Compound & Space group & System & Functional & Remark & a$_{iso}$(²⁷Al) [MHz] & ²⁷Al anisotropic hyperfine constant b (A∥ = a + 2b) [MHz] \\
\hline
wurtzite AlN & P63mc & Ge on Al's site next to Hf on Al's site, charge +1, spin 1/2, about C1 symmetry, nucleus: Al with 4 N at 1.87 to 1.90 Å, 3.15 Å from the atom with the most spin & r2SCAN on HSE06 geometries & this charge is never the stable one; the isotropic part lacks core polarization & 19.5 & 1.54 \\
corundum (aluminum(III) oxide) & - & molybdenum interstitial, charge +2, spin 1, about S6 symmetry, nucleus: Al with 6 O at 1.79 to 2.13 Å, 2.3 Å from the atom with the most spin, mean of 2 alike & r2SCAN on HSE06 geometries & the isotropic part lacks core polarization & -24.5 & 0.28 \\